Compound & Symmetry & Case & Method & Remark & Workfunction [eV] \\
\hline
ScZrSi(1 0 0) slab & P4/nmm, No. 129 & 4.0 Å thick layer & r²SCAN & - & 3.1 \\
TiRu$_2$Ni$_3$Al$_4$(1 1 0) slab & P4mm, No. 99 & 8.4 Å thick layer & MS-B86bl & - & 4.5 \\
Ag$_5$Se$_2$S(1 0 0) slab & Imm2, No. 44 & 4.4 Å thick layer & GGA-PBEsol & doubtful: the cells may differ in a second way, such as a distortion that only some of them made, so their differences needn't come from the stated change & 5.3 \\
Mg$_2$ZnO$_3$ & - & (001)-cut slab, film thickness ~13 Å, {100}-oriented with respect to the parent cubic axes, Cu in place of the outermost Zn & HLE17 & - & 6.7 \\
YPd$_5$Al$_2$(1 0 0) slab & I4/mmm, No. 139 & 8.2 Å thick layer & BEEF-vdW & - & 4.4 \\
Au4Ag7Sb & C2/m & (110) surface, 11.2 Å film & HSE & - & 4.4 \\
CaYIr & F-43m & (110) surface, 16.6 Å film & TASK & doubtful & 2.4 \\
BaMg$_2$Au(11$\bar{2}$0) slab & R3m, No. 160 & 4.8 Å thick layer & HISS & - & 2.6 \\
ScCoFeGe2 & I-4m2 & (100) surface, 3.9 Å film & HSE & doubtful & 4.3 \\
Ga$_2$GeBi(1 1 0) slab & I$\bar{4}$2d, No. 122 & 10.6 Å thick layer & HISS & - & 4.7 \\
La$_2$ScAg(1 1 0) slab & P4mm, No. 99 & 20.1 Å thick layer & GGA-PBEsol & - & 3.1 \\
ScTiN(1 0 0) slab & Pnma, No. 62 & 8.0 Å thick layer & r2SCAN+D3(BJ) & doubtful: the cells may differ in a second way, such as a distortion that only some of them made, so their differences needn't come from the stated change & 3.2 \\